First-principles data

AlEt3 adsorbed on Si(100)-(2×1), with one F on each dimer atom, molecular adsorption, coverage 0.85 nm⁻²
functional: r2SCAN+rVV10
remark: at best metastable, as a reacted form is lower in r2SCAN+rVV10
E_def(surface): 0.09 eV
deformation energy of the adsorbate: 0.13 eV
adsorbate-surface interaction energy relative to the deformed fragments: -0.96 eV
dispersion component of the adsorption energy from the nonlocal correlation functional: -0.47 eV

W(NtBu)2(NMe2)2 adsorbed on Ge(100)-(2×1), with one Cl on each dimer atom, molecular adsorption, coverage 0.39 nm⁻²
functional: r2SCAN+rVV10
remark: the gap nearly closes, so it's sensitive to the cell and method
E_def(surface): 0.01 eV
deformation energy of the adsorbate: 0.03 eV
adsorbate-surface interaction energy relative to the deformed fragments: -0.67 eV
dispersion component of the adsorption energy from the nonlocal correlation functional: -0.49 eV

octafluorocyclobutane adsorbed on bare hexagonal La2O3(0001), molecular adsorption, coverage 0.83 nm⁻²
functional: r2SCAN+rVV10
E_def(surface): 0.00 eV
deformation energy of the adsorbate: 0.02 eV
adsorbate-surface interaction energy relative to the deformed fragments: -0.61 eV
dispersion component of the adsorption energy from the nonlocal correlation functional: -0.34 eV

W(CO)6 adsorbed on bare GaN(10-10), coverage 1.01 per nm², intact
functional: r2SCAN+rVV10
remark: at best metastable, as a reacted form is lower in r2SCAN+rVV10
E_def(surface): 1.12 eV
deformation energy of the adsorbate: 2.06 eV
adsorbate-surface interaction energy relative to the deformed fragments: -5.40 eV
dispersion component of the adsorption energy from the nonlocal correlation functional: -0.70 eV

OH adsorbed on hydroxylated α-Al2O3(0001), with 5.1 terminal OH and 5.1 bridging OH per nm², molecular adsorption, coverage 0.73 nm⁻²
functional: r2SCAN+rVV10
remark: the gap nearly closes, so it's sensitive to the cell and method; at best metastable, as a reacted form is lower in r2SCAN+rVV10; a bond of the surface opens
E_def(surface): 2.90 eV
deformation energy of the adsorbate: 0.01 eV
adsorbate-surface interaction energy relative to the deformed fragments: -4.24 eV
dispersion component of the adsorption energy from the nonlocal correlation functional: -0.13 eV
change in vibrational zero-point energy (ZPE) due to adsorption: 0.15 eV
highest harmonic wavenumber of the adsorbate: 3922 cm-1

CoCp(CO)2 adsorbed on bare bixbyite In2O3(111), coverage 0.56 per nm², intact
functional: r2SCAN+rVV10
E_def(surface): 0.10 eV
deformation energy of the adsorbate: 0.08 eV
adsorbate-surface interaction energy relative to the deformed fragments: -1.49 eV
dispersion component of the adsorption energy from the nonlocal correlation functional: -0.53 eV

O2 adsorbed on α-cristobalite SiO2(101) with 4.9 OCH3 per nm², coverage 0.61 per nm², intact
functional: r2SCAN+rVV10
remark: at best metastable, as a reacted form is lower in r2SCAN+rVV10
E_def(surface): 0.04 eV
deformation energy of the adsorbate: 0.00 eV
adsorbate-surface interaction energy relative to the deformed fragments: -0.19 eV
dispersion component of the adsorption energy from the nonlocal correlation functional: -0.13 eV
change in vibrational zero-point energy (ZPE) due to adsorption: 0.02 eV
highest harmonic wavenumber of the adsorbate: 1618 cm-1

OH adsorbed on Cu(100), with half a layer of Cl in fourfold hollows (c(2×2)), coverage 0.99 per nm², intact
functional: r2SCAN+rVV10
E_def(surface): 0.75 eV
deformation energy of the adsorbate: 0.01 eV
adsorbate-surface interaction energy relative to the deformed fragments: -3.13 eV
dispersion component of the adsorption energy from the nonlocal correlation functional: -0.16 eV
change in vibrational zero-point energy (ZPE) due to adsorption: 0.16 eV
highest harmonic wavenumber of the adsorbate: 3688 cm-1